Computed values

With LAK on r2SCAN geometries, we obtain for an O atom (bonded to 1 In, 1 Ga and 2 Zn; 2.76 Å from the defect) at an O vacancy (charge +2; the missing O was bonded to 1 In and 2 Ga; nearest metals Ga at 2.1 Å, In at 2.2 Å, Ga at 2.4 Å, Zn at 3.0 Å and Ga at 3.0 Å) in a-InGaZnO4 (cooling rate 270 K/ps) (remark: such values missed their lab check; a learned potential made the glass; includes a lasting rearrangement of the glass) a ¹⁷O quadrupolar coupling constant C_Q of -3.49 MHz.